Simulation summary

r2SCAN meta-GGA predicts that an O vacancy with added S near the interface of orthorhombic Hf0.5Zr0.5O2(100) on amorphous SiO2 (at a depth of 0.3 Å in orthorhombic Hf0.5Zr0.5O2, measured from interface 1) (remark: one site in one model; the same calculation in HSE06 missed its lab check) has a transition level above valence band of orthorhombic Hf0.5Zr0.5O2 (+2/0) of 1.78 eV.
HISS predicts that H_i near the o-Hf0.5Zr0.5O2(100)/a-Al2O3 interface (0.2 Å deep on the o-Hf0.5Zr0.5O2 side of interface 2, +1 charge state bonded to 1 O, -1 charge state bonded to 1 Al) (remark: one site in one model; its depth differs with its charge; the same calculation in HSE06 missed its lab check) has a transition level above valence band of orthorhombic Hf0.5Zr0.5O2 (+1/-1) of 4.44 eV.